Task: estimate the r2SCAN+rVV10 result for Ba8AgP5 (P2221).
Answer: heat of formation -1.16 eV/atom

Task: estimate the HSE06 result for triclinic Nb$_{2}$CdTl$_{4}$O$_{8}$ (No. 2).
Answer: heat of formation -1.69 eV/atom

Task: estimate the r²SCAN result for tetragonal BeIr$_{4}$Si$_{2}$ (No. 123).
Answer: heat of formation -0.72 eV/atom

Task: estimate the r²SCAN result for tetragonal InTl (No. 109).
Answer: heat of formation 0.04 eV/atom

Task: estimate the r²SCAN result for Na2HgCd3Te5 (P-1).
Answer: heat of formation -0.60 eV/atom

Task: estimate the r²SCAN result for Zn3In3Sn2P6 (I-43m).
Answer: heat of formation -0.09 eV/atom

Task: estimate the r²SCAN result for Bi2Ti2O7 (P32).
Answer: heat of formation -2.41 eV/atom

Task: estimate the r²SCAN result for Li3Cu (Pnma).
Answer: heat of formation 0.09 eV/atom

Q: What does HSE06+D3 give for triclinic C$_{10}$H$_{17}$ (No. 2)?
A: The heat of formation is -0.14 eV/atom.

Q: What does r²SCAN give for orthorhombic Al$_{2}$Mg$_{3}$Si$_{6}$O$_{18}$ (No. 66)?
A: The heat of formation is -3.08 eV/atom.

Q: What does r2SCAN+rVV10 give for monoclinic Nb$_{5}$O$_{8}$F$_{7}$ (No. 12)?
A: The heat of formation is -3.13 eV/atom.

Task: estimate the r²SCAN result for rhombohedral BiIn$_{4}$Au$_{2}$ (No. 166).
Answer: heat of formation -0.20 eV/atom

Task: estimate the r²SCAN result for ErBO3 (R-3c).
Answer: heat of formation -3.39 eV/atom

Q: What does r2SCAN+rVV10 give for rhombohedral Al$_{5}$ScC$_{4}$O (No. 160)?
A: The heat of formation is -0.83 eV/atom.

Task: estimate the r2SCAN+U+rVV10 result for tetragonal CuKCl$_{4}$ (No. 140).
Answer: heat of formation -1.05 eV/atom

Experimentally, SrHfO3 (Pnma) has a formation enthalpy of -426.26 kcal/mol (298 K).
Task: estimate the r²SCAN result for SrHfO3 (Pnma).
Answer: heat of formation -3.65 eV/atom

Q: What does r2SCAN+rVV10 give for rhombohedral Cd$_{3}$Hg$_{3}$TlGeAs$_{3}$Se$_{12}$ (No. 146)?
A: The heat of formation is -0.34 eV/atom.

Q: What does PBE0 give for rhombohedral SrAl$_{2}$O$_{7}$B$_{2}$ (No. 155)?
A: The heat of formation is -2.97 eV/atom.

Q: What does r²SCAN give for LaBeSi (P63/mmc)?
A: The heat of formation is -0.61 eV/atom.

Q: What does HSE06+D3 give for orthorhombic InRbBr$_{2}$ (No. 62)?
A: The heat of formation is -1.31 eV/atom.

Task: estimate the HSE06 result for Hf3As4 (I-43d).
Answer: heat of formation -0.92 eV/atom

Q: What does r²SCAN give for trigonal Fe$_{6}$Si$_{6}$H (No. 143)?
A: The heat of formation is -0.21 eV/atom.

Experiment gives Be2SiO4 (phenacite, R-3) a formation enthalpy of -2149.3 kJ/mol, or -3.1823 eV/atom (298 K).
Task: estimate the HSEsol result for tetragonal beryllium silicate (No. 122).
Answer: heat of formation -2.91 eV/atom

Q: What does r²SCAN give for orthorhombic Hg$_{5}$Ta$_{4}$Dy (No. 65)?
A: The heat of formation is 0.11 eV/atom.